TaN (space group Pm-3m)
functional: DFT-PBEsol
K0: 297 GPa
expt.: TaN (phase not stated): bulk modulus 288 GPa

ordered Pb₂AsCl₀.₅Br₀.₅ (space group P2/m)
functional: SevenNet-l3i5 (machine-learned potential)
K0: 36 GPa

rocksalt SnAs, 1 GPa
functional: DFT-PBEsol
K0: 79 GPa

ordered Mg₂RhSn₀.₅Ge₀.₅ (space group P6̄m2)
functional: PET-MAD-S 1.6 (machine-learned potential)
K0: 89 GPa

ordered InP₀.₂₅As₀.₇₅ (space group I4̄2m)
functional: DFT-PBEsol
K0: 58 GPa

CsLiZnO₂ (space group I4̄m2)
functional: MACE-MPA-0+D3(BJ) (machine-learned potential)
K0: 46 GPa

LaPd₂Al (space group R3̄m)
functional: PET-OMAD-S (machine-learned potential)
K0: 80 GPa

Zr2IrNi3 (space group R-3m)
functional: DFT-HSE06
K0: 200 GPa

TiAu₅ (space group Cmmm)
functional: DFT-PBEsol
K0: 170 GPa

ordered Ba₀.₂₅Sr₀.₇₅LiSb (space group C2/m)
functional: PET-OMat-S (machine-learned potential)
K0: 31 GPa

Mo₂RhNi (space group P4/mmm)
functional: DFT-PBEsol
K0: 279 GPa

Ir3Cu (space group P4/mmm)
functional: DFT-PBEsol
K0: 309 GPa

BaPd₂Ga (space group R3̄m)
functional: DFT-PBEsol
K0: 60 GPa

AuAg₂In (space group I4/mmm)
functional: MACE-MPA-0 (machine-learned potential)
K0: 86 GPa

CaLaGa₄ (space group Imm2)
functional: DFT-PBEsol
K0: 62 GPa

Sr₅MgSe₄S₂ (space group C2/m)
functional: PET-MAD-S 1.6 (machine-learned potential)
K0: 50 GPa

Sc₂Ge₂Se₇ (space group C2/m)
functional: DFT-PBEsol
K0: 42 GPa

ZnIn₂HfO₆ (space group R3)
functional: DFT-PBEsol
K0: 162 GPa

ordered Hg₀.₂₅Zn₀.₇₅Se₀.₂₅Te₀.₂₅S₀.₅ (space group Pmm2)
functional: DFT-PBEsol
K0: 62 GPa

Tl3TeI (space group C2/m)
functional: rVV10
K0: 21 GPa

SrCa₂Te₂Se (space group C2/m)
functional: DFT-PBEsol
remark: doubtful: it relaxed to a cell whose proportions differ from the given one's by over 8%
K0: 42 GPa

V₃Si₂ (space group P4/mbm)
functional: DFT-PBEsol
K0: 200 GPa

ordered In₀.₂Ga₀.₄Al₀.₄N (space group I4̄m2)
functional: PET-OMat-S (machine-learned potential)
K0: 164 GPa

YLuZnIn (space group I4/mmm)
functional: SevenNet-l3i5 (machine-learned potential)
remark: doubtful: it relaxed to a cell whose proportions differ from the given one's by over 8%
K0: 60 GPa